When RbTlTe in R3m, #160 is calculated with LDA (remark: doubtful: it includes the strain energy of another functional's geometry), the energy of formation is -0.56 eV/atom.

We ran PBEsol on HfWCu4 in F-43m, #216 and found that its energy of formation is 0.14 eV/atom.

We ran TM on NiAsTe in Pmn21, #31 and found that its energy of formation is -0.23 eV/atom.

We ran HSE06 on NiSc2SiO6 in R-3, #148 and found that its energy of formation is -2.92 eV/atom.